DFT results

compound  symmetry  case  theory  remark  result
ordered Mg₀.₅Hg₀.₅S  C2/m  -  PBEsol  -  mean atomic volume 21.6 Å3/atom
Cr₇Ge  Pm3̄  (001) plane strained biaxially by -1%  PBEsol  without LO-TO splitting  highest-frequency Γ mode without LO–TO splitting 341 cm-1